Computed values

- monocation [Bi(C₂H₄NO₂)(OH)(H₂O)₃]⁺ in water solution, pentagonal pyramidal, singlet, ligand bound by 1 amine N and 1 carboxyl O; ligand, in any protonation state: glycinate: ωB97M-V/SMD//B3LYP-D4 with no outer waters Wiberg bond order of the Bi–O(carboxyl) bond 0.37, Wiberg bond index between Bi and the amine N of the ligand 0.40, Wiberg bond order of the Bi–hydroxide bond 0.71, lowest Bi–O(H2O) WBI 0.14, max. WBI(Bi–OH2) 0.19